| Crystal | Space group | Case | Functional | Remark | Result |
|---|---|---|---|---|---|
| the reaction SiBrCl* → SiCl* + Br* on Si-terminated HfSi(210) (axes b < c < a) | - | - | r²SCAN+rVV10//rev-vdW-DF2 | the same calculation in rev-vdW-DF2 missed its lab check | activation barrier from the adsorbed reactant 0.16 eV |
| perovskite SrTiO₃ with 1 Sr replaced by Ba in a supercell of 4 formula units | - | (001) film clamped to the lattice of SrMoO3, space group Pmm2 | DD-PBE0 on r²SCAN+rVV10 geometries | not checked against measurements; for one orientation of the dopants | computed band gap 3.53 eV |
| V₃GeC | Cmcm | at the r2SCAN equilibrium geometry, lattice constants ordered a < c < b | DFT-r2SCAN | - | mean Fermi velocity 2.96 ×10⁵ m/s |
| hexagonal CdS | - | Ag replacing Cd | r²SCAN+rVV10 | - | unpaired electrons (charge 0) 1; unpaired electrons (charge -1) 0.0 |
| PdZr₂H₂ | I4/mmm | structure optimized with r2SCAN | LAK | - | product ρλ of resistivity and mean free path (constant mean free path, along a) 9.07 ×10⁻¹⁶ Ω m²; product ρλ of resistivity and mean free path (constant mean free path, along c) 9.50 ×10⁻¹⁶ Ω m²; product ρλ of resistivity and mean free path (constant mean free path, from the conductivity's mean over directions) 9.21 ×10⁻¹⁶ Ω m² |
| transition state of the gas-phase oxidative addition Ru(cod)(CO)2 + NH3 → RuH(NH2)(cod)(CO)2 | - | singlet path; cod: 1,5-cyclooctadiene | ωB97X-D3(BJ) | - | magnitude of the imaginary frequency 1363 cm-1; total Hirshfeld charge on the first reactant's atoms 0.14 e |
| amorphous In-Ga-Zn oxide (In:Ga:Zn = 2:1:1) | - | Ga atom (bonded to 4 O; to 5 O without the defect; 2.37 Å from the defect) at an O vacancy (charge 0; the missing O was bonded to 3 In and 1 Ga; nearest metals In at 1.5 Å, In at 1.9 Å, Ga at 2.4 Å, In at 2.8 Å and Zn at 3.2 Å) | DFT-r2SCAN | such values missed their lab check; a learned potential made the glass; includes a lasting rearrangement of the glass | quadrupole coupling C_Q of ⁷¹Ga 18.8 MHz; field-gradient asymmetry η 0.20 |
| bare W(110) | - | reaction Mo(NtBu)2(NMe2)2 → Mo(NtBu)2(NMe2)* + NMe2* (Mo(NtBu)2(NMe2)2 = bis(tert-butylimido)bis(dimethylamido)molybdenum) at a full inhibitor layer of ethanol (bound by EtOH → C2H5O* + ½ H2; 6.7 per nm²), less one molecule per cell,, 1.48 nm² cell, gas at 10 Pa | transition-state theory on rev-vdW-DF2//r²SCAN+rVV10 | not checked against measurements; a product has no bond to the surface, and might desorb; its electronic state is in doubt; the reference layer relaxed to a lower form; with estimated vibrations | log10 of the reverse rate constant in s⁻¹ (250 °C) -1.4 |